DFT results

Fe$_6$Pt$_5$Ni (Immm) | BEEF-vdW | magnetic moment per atom: 1.6 μB/atom